Calculations on YScC₃N₆ (space group Cm) with vdW-DF-cx (remark: doubtful: it includes the strain energy of another functional's geometry) yield a formation energy of -0.88 eV per atom. Calculations on Ba₂RhPdSn₄ (space group Amm2) (under 3 GPa pressure) with DFT (r2SCAN) yield a longest distance from Sn to its first shell of neighbours of 3.154 Å and a change in volume of -4.822 %. Calculations on Zr₆FeCd₅ (space group Immm) with hybrid DFT (HSE06) yield a computed band gap of 0.00 eV. Calculations on Pb2Cd2STe3 (space group C2/m) with DFT-LDA yield a density of states within about 0.2 eV of the Fermi level of 0.091 states/eV per atom. With hybrid DFT (HSE06), we obtain for Pb₆HgSTe₆ (space group R3m) a computed band gap of 0.66 eV. Calculations on Zr₁₀PdPt (space group C2/m) with DFT (PBEsol) yield a formation energy of -0.27 eV per atom. With HISS, we obtain for Mg₄Pt₂PdIn (space group R3̄m) (in the unit cell of Mg₄Pt₂PdAg) a density of states within about 0.2 eV of the Fermi level of 0.273 states/eV per atom. With DFT (PBEsol), we obtain for PdAuSn₄ (space group P4/mmm) a volume of 23.5 Å³ per atom.